LaAu2ZnAl (space group I-4m2), (100) surface, 4.2 Å film | PET-OMAD-S (machine-learned potential) | surface energy 1.10 J/m²
Ga3AlN3As (space group Cm), Si substituting for Ga (next to 4 N), 16.7% Si | DFT (PBEsol) | density of states within about 0.4 eV of the Fermi level 0.087 states/eV per atom
Zn2GeSi2O8 (space group P-1), neutral O vacancy (site 2 of 4), 26-atom cell, from the pure elements | r2SCAN meta-GGA | formation energy 5.13 eV
Mg2Au3Bi (space group P4/mmm), (101) surface, 9.5 Å film | DFT (PBEsol) | density of states within about 0.2 eV of the Fermi level 0.437 states/eV per atom
Ge2Si13C (space group Cm, #8), V_Si^{0} defect (site 10 of 13), 32 atoms/cell | AM05 (remark: doubtful: a label or description may not fit the structure that was computed) | density of states within about 0.4 eV of the Fermi level 0.173 states/eV per atom
TiFe2Al5 (space group I4/mmm) | HSE06 hybrid DFT | density of states within about 0.4 eV of the Fermi level 0.276 states/eV per atom | spin polarisation near the Fermi level -10.17 % | largest spin moment on one atom 2.917 μB
TaW2MoP4 (space group P3m1, #156), S_P defect (next to 3 Mo and 3 W), 1 in every 16 substituted | PET-MAD-S 1.6 (machine-learned potential) | substitution energy 0.79 eV
CuP2BiSe6 (space group R-3, #148), free-standing 2D crystal, 1 monolayer | r²SCAN+rVV10 (remark: doubtful) | electron affinity 4.19 eV
Au5Ag4Ge (space group P4/mmm, #123), (1 0 1)-oriented surface, 8.6 Å slab | DFT (PBEsol) | work function 4.68 eV
Cs4Cu2SbBi (space group Amm2, #38), Zn_Cu defect, 25% Zn-doped | PBEsol+U (remark: doubtful: the moment doesn't fit the electron count, so bands are partly filled on this k-mesh) | net spin moment of the cell 0.844 μB | largest spin moment on one atom 0.071 μB
Ti2Cu3Ga (space group P2/m) | HSE06 hybrid DFT | density of states within about 0.4 eV of the Fermi level 0.400 states/eV per atom | spin polarisation near the Fermi level -4.15 % | largest spin moment on one atom 1.217 μB
Ti2GaN MAX phase, Hf_Ti defect, 1 in every 16 substituted | DFT-LDA | density of states within about 0.4 eV of the Fermi level 0.441 states/eV per atom
Ge8S3Se3Te2 (space group Cm, #8), free-standing 2D crystal, 2 ML | r²SCAN+rVV10 (remark: doubtful) | ionization potential 4.56 eV
Co4Pd8NiPt3 (space group R3m, #160) | SOGGA11 | calculated band gap 0.00 eV
Hf3S5Te (space group P31m, #157), free-standing 2D crystal, 1 monolayer | DFT-LDA | hole mass (harmonic mean over directions) 0.220 m_e
rock-salt YBi (space group Fm-3m) | DFT (PBEsol) | shear modulus (Hill average) 34.18 GPa | Young's modulus (Hill average) 86.07 GPa | elastic constant C11 146.7 GPa | elastic constant C12 15.97 GPa | elastic constant C44 21.46 GPa | Poisson's ratio (Hill average) 0.259
InGaAl2O6 (space group C2/c), (001) surface, 10.4 Å film | rMS-RPBEl | ionization potential 6.75 eV
PdNi2Sn (space group P4/mmm, #123), Cd_Pd defect, 1 in every 8 substituted | r2SCAN meta-GGA | lattice constant a 3.890 Å | lattice constant c 3.675 Å | mean distance from the doped site to its 12 nearest neighbours 2.730 Å | change in volume per atom 1.084 %
silver arsenate (space group P-43n, #218), Ta_As defect, 25% Ta-doped | r2SCAN meta-GGA | lattice constant a 6.165 Å | mean distance from the doped site to its 4 nearest neighbours 1.863 Å | change in volume per atom 1.234 %
CV2 (space group P-3m1, #164), Se_C defect, 1 in every 9 substituted | HSE06 hybrid DFT | density of states within about 0.4 eV of the Fermi level 0.414 states/eV per atom
Ag2H2F5 (space group Immm, #71), (1 0 0)-oriented surface, 7.1 Å slab | r2SCAN meta-GGA | surface energy 0.35 J/m²
HfPt3Pd4 (space group Immm), (100) surface, 9.8 Å film | DFT-LDA | calculated band gap 0.00 eV
Sn4S3Se2Te3 (space group P3m1, #156), S_Sn^{0} defect (site 1 of 4), 36 atoms/cell | r²SCAN+SOC | density of states within about 0.4 eV of the Fermi level 0.179 states/eV per atom
MnIn2SnO6 (space group R-3, #148), Cu_i^{0} defect, 30 atoms/cell | N12 (remark: not the ground state) | density of states within about 0.4 eV of the Fermi level 0.091 states/eV per atom | spin polarisation near the Fermi level -45.83 % | net spin moment of the cell 14.84 μB | largest spin moment on one atom 4.379 μB